{"compound": "non-crystalline InGaZnO4 formed by cooling at 3 kelvin per picosecond", "system": "O atom (bonded to 1 In, 1 Ga and 2 Zn at 1.93 to 2.26 Å), melt-quench model no. 2, without defects", "method": "HSE06 on r2SCAN geometries", "remark": "such values missed their lab check; a learned potential made the glass", "quadrupole coupling C_Q of ¹⁷O [MHz]": 1.79}